First-principles data

Compound	Symmetry	System	Method	Result
FeCdSb2S2	Pm	-	SevenNet-l3i5 (machine-learned potential)	lowest optical phonon frequency at Γ (imaginary shown as negative) 51.79 cm-1
NaBiS2	R-3m	+1.6% biaxial strain in the (0001) plane	PBEsol	lowest optical phonon frequency at Γ (imaginary shown as negative) 84.61 cm-1; orientationally averaged electronic relative permittivity εr,∞ 8.744; long-wavelength index of refraction (isotropic average) 2.957
WSeTe	P-3m1	+1% biaxial strain in the (0001) plane	rev-vdW-DF2	lowest optical phonon frequency at Γ (imaginary shown as negative) 22.29 cm-1
TaAsO	P21/c	-	MACE-MPA-0 (machine-learned potential)	lowest optical phonon frequency at Γ (imaginary shown as negative) 14.89 cm-1
Ni2In3	P-3m1	-	PET-OMat-S (machine-learned potential)	lowest optical phonon frequency at Γ (imaginary shown as negative) 102.3 cm-1
hexagonal Na3Sb	P63/mmc	-	PET-OMat-S (machine-learned potential)	lowest optical phonon frequency at Γ (imaginary shown as negative) 41.35 cm-1
pyrochlore La2Ti2O7	-	+2% biaxial strain in the (001) plane, other dimensions held	PBEsol	lowest optical phonon frequency at Γ (imaginary shown as negative) -169.2 cm-1
2H-WSe2	P63/mmc	-3.6% uniaxial strain along [0001], other dimensions held	GFN1-xTB (tight binding)	lowest optical phonon frequency at Γ (imaginary shown as negative) 32.44 cm-1
GeSi7	Pm	+1.2% uniaxial strain along [001]	r²SCAN	lowest optical phonon frequency at Γ (imaginary shown as negative) 91.22 cm-1
YCoGa5	P4/mmm	at 1.5 GPa	PBE	lowest optical phonon frequency at Γ (imaginary shown as negative) 85.85 cm-1
YSeH	P-6m2	-2.4% uniaxial strain along [11-20]	PBEsol	lowest optical phonon frequency at Γ (imaginary shown as negative) 191.5 cm-1
Sc2InAlO6	R3	-	r²SCAN	lowest optical phonon frequency at Γ (imaginary shown as negative) 171.0 cm-1
RbLaS2	R-3m	-1% biaxial strain in the (0001) plane	WC	lowest optical phonon frequency at Γ (imaginary shown as negative) 70.89 cm-1
VHf2NbO8	I-4	-	PBEsol	lowest optical phonon frequency at Γ (imaginary shown as negative) -53.87 cm-1
WMo	Cmmm	+1.5% biaxial strain in the (010) plane, other dimensions held	PBE	lowest optical phonon frequency at Γ (imaginary shown as negative) 125.4 cm-1
Na2MgSn	P63/mmc	+1% uniaxial strain along [0001]	MACE-MPA-0+D3(BJ) (machine-learned potential)	lowest optical phonon frequency at Γ (imaginary shown as negative) 53.50 cm-1
In3GaSe3S	-	two-dimensional structure, +0.75% biaxial strain in its plane	PBEsol	lowest optical phonon frequency at Γ (imaginary shown as negative) 41.42 cm-1
Ga3Al2Sb4As	R3m	-	PET-OMAD-S (machine-learned potential)	lowest optical phonon frequency at Γ (imaginary shown as negative) 33.37 cm-1
La4FeCo3Si4	I-42m	-	SevenNet-l3i5 (machine-learned potential)	lowest optical phonon frequency at Γ (imaginary shown as negative) 77.98 cm-1
BaPbO2	R-3m	-	r2SCAN+rVV10	lowest optical phonon frequency at Γ (imaginary shown as negative) -152.6 cm-1
TlAlPAs	P3m1	-	SevenNet-0 (machine-learned potential)	lowest optical phonon frequency at Γ (imaginary shown as negative) 19.65 cm-1
InGaN2	R-3m	on the lattice of InAlN2	PET-OMat-S (machine-learned potential)	lowest optical phonon frequency at Γ (imaginary shown as negative) 141.7 cm-1
WMoS4	P-6m2	-2.4% biaxial strain in the (0001) plane	PBE+D3(BJ)	lowest optical phonon frequency at Γ (imaginary shown as negative) 34.98 cm-1; orientationally averaged electronic relative permittivity εr,∞ 12.06; long-wavelength index of refraction (isotropic average) 3.473
Ca3Ag3P2As	P-6	-	PET-OMat-S (machine-learned potential)	lowest optical phonon frequency at Γ (imaginary shown as negative) 67.13 cm-1